DFT results

Ir(111) slab with a p(2×2) array of O adatoms in threefold fcc positions (¼ monolayer), surface Ir atom (bonded to H and 9 Ir; 1.2 Å below the adsorbate-free surface's top heavy atom) beside reacted B2H6 (split into B2H4 (on Ir and O) and 2 × H (on Ir)), adsorption density 0.98 nm⁻²
functional: PBEsol ΔSCF on r2SCAN+rVV10 geometries
remark: its lab check passed, but had no case like this; other products may be lower
binding energy of the Ir 4f7/2 photoemission line (zero at the Fermi level, calibrated using one measured line): 60.40 eV
binding energy offset of the iridium 4f7/2 photoemission peak from the substrate's own peak: -0.40 eV